{"compound": "In2Al2N3Sb", "space_group": "P3m1", "system": "at 1 GPa", "method": "DFT (LDA)", "volume [Å³/atom]": 15.8}
{"compound": "PdCu2AuSn2", "space_group": "I4mm", "method": "DFT-PBEsol", "volume [Å³/atom]": 17.0}